Compound	Case	Method	Remark	¹⁷O QCC (C_Q) [MHz]
amorphous InGaZnO4 of low density (5.53 g/cm³)	O atom (bonded to 1 In, 1 Ga and 2 Zn; 3.06 Å from the defect) at an O vacancy holding one H (charge +1; as H on metal; the missing O was bonded to 2 In and 1 Ga; nearest metals In at 2.1 Å, In at 2.2 Å, Ga at 2.9 Å, Zn at 3.8 Å and Zn at 4.1 Å)	HSE06 on r²SCAN geometries	such values missed their lab check; a learned potential made the glass	-1.18